Computed values

Q: What does ωB97M(2)//PBE0-D3(BJ) give for the gas-phase reaction AuMe(vtms) → AuMe + SiMe3(vinyl) (vtms: vinyltrimethylsilane) (remark: this method missed its lab check)?
A: The ΔH_diss(298 K) of the bond is 136.4 kJ/mol.

Q: What does transition-state theory on HSE06-D3(BJ)//r²SCAN+rVV10 give for the reaction O-H* + Ru(acac)3 → O-Ru(acac)2* + Hacac (Ru(acac)3 = tris(acetylacetonato)ruthenium) at a full inhibitor layer of acetic acid (bound by AcOH + OH* → C2H3O2* + H2O; 3.4 per nm²) on a-SiO2 with a surface OH coverage of 4.1 per nm² (surface cell area 1.45 nm², p = 10 Pa) (remark: not checked against measurements; an unconfirmed saddle; crowded by its periodic images; one patch of a glass that a learned potential made; the slab has a lower form; with estimated vibrations)?
A: The Ea(from adsorbed state, 250 °C) in the Arrhenius rate law is 2.59 eV and the log10 of the rate constant from the adsorbed state in s⁻¹ at 250 °C is -14.4.